{"compound": "Hg5 Se4 Te1", "space_group": "Immm", "method": "vdW-DF2", "remark": "doubtful", "electronic DOS in a window of about ±0.2 eV centered on the Fermi energy [states/eV per atom]": 0.558}
{"compound": "Co1 Fe5", "space_group": "Amm2", "method": "PBEsol", "remark": "doubtful", "maximum first-shell Co–neighbour separation r_max [Å]": 2.454}
{"compound": "Ca1 Fe1 Li1 O3", "space_group": "C2", "method": "LDA", "largest on-site spin moment [μ_B]": 3.705}
{"compound": "Mo4 Nb2 W1", "space_group": "Fmm2", "method": "PBEsol", "volume [A^3/atom]": 15.9}
{"compound": "Se1 Te1 Zr1", "space_group": "P3m1", "method": "vdW-DF-C09", "electronic DOS in a window of about ±0.4 eV centered on the Fermi energy [states/eV per atom]": 0.237}
{"compound": "Co1 Zn3", "space_group": "I4/mmm", "method": "PBEsol", "crystal density [g/cm3]": 8.569, "average nearest-neighbour interatomic distance [Å]": 2.527, "a-axis lattice constant [Å]": 3.574, "c-axis length [Å]": 7.739, "mean Zn-site bond distance (CN = 12) [Å]": 2.598}
{"compound": "Al5 Co2 Ni1", "space_group": "R3̄m", "system": "at 3 GPa", "method": "PBEsol", "(V − V_0)/V_0 [%]": -2.442}
{"compound": "Al1 Li1 Ni1 Sc1", "space_group": "F4̄3m", "method": "BEEF-vdW", "lowest optical-branch frequency at the BZ center (negative for an imaginary mode) [1/cm]": 170.9}
{"compound": "S1 Sc4 Te5", "space_group": "C2/m", "method": "optB88-vdW", "electronic DOS in a window of about ±0.2 eV centered on the Fermi energy [states/eV per atom]": 0.291}
{"compound": "Al1 B2 N2 P1", "space_group": "P3m1", "method": "M06-SX", "calculated band-gap energy [eV]": 1.66}
{"compound": "Ruddlesden–Popper Li₂SrNb₂O₇", "space_group": "I4/mmm", "system": "under biaxial strain of -1% in the (001) plane", "method": "r2SCAN", "energy difference ΔE with respect to the unstrained lattice [meV atom⁻¹]": 2.612, "average in-plane normal stress (+ tensile, − compressive) [GPa]": -3.442}
{"compound": "Ni1 Si1 Sm1", "space_group": "I4₁md", "method": "r2SCAN", "volume [A^3/atom]": 19.3}
{"compound": "Ru6BSi2", "space_group": "P-62m", "method": "r2SCAN", "remark": "doubtful: the cell is unstable against strain in DFT", "c11 [GPa]": 329.1, "c12 [GPa]": 368.9, "c13 [GPa]": 185.8, "c33 [GPa]": 506.8, "c44 [GPa]": 162.6}
{"compound": "N-diniobium pentoxide", "system": "under biaxial strain of -3.6% in the (001) plane", "method": "optB88-vdW", "average electron effective mass [mₑ]": 0.86, "experimental value": "Nb2O5 (α): electron mass = 4 m_e (oxygen-deficient, n-type, Seebeck effect)"}
{"compound": "C₆H₄BrNO", "space_group": "P2₁", "system": "at 8 GPa", "method": "optB86b-vdW", "calculated minimum direct band gap [eV]": 0.819}
{"compound": "N3Cl", "space_group": "Cmc21", "system": "at 4 GPa", "method": "r2SCAN+D3(BJ)", "average electron effective mass [mₑ]": 1.13}